First-principles data

Task: estimate the r²SCAN+rVV10 result for the band of the Si-H stretch of SiH bonded to Ru and three Si (one mode per cell) at the reacting site after the step Si-H* + RuCp2 → Si-Ru(C5H5)* + CpH on H-passivated Si(100)-2×1 surface made up of H–Si–Si–H dimers (1.2 nm² cell) (remark: not checked against measurements; this method's intensities are noisy on Si and Ge, and weak ones by twofold or more; the product may have lower forms).
Answer: infrared intensity (per cell, field normal to the surface) 13 km/mol

Q: What does r²SCAN+rVV10 give for the band of the Si-O stretch of OH bonded to Si (mixed with the motion of the slab's own bonds; 4 modes per cell) at the reacting site before the step O-H* + Hf(NEtMe)4 → O-Hf(NEtMe)3* + HNEtMe on SiO<sub>2</sub> (amorphous, surface OH: 4.1 nm⁻²) (1.5 nm² cell) (remark: not checked against measurements; one small patch, and a learned potential made the glass)?
A: The infrared intensity (per cell, field normal to the surface) is 270 km/mol.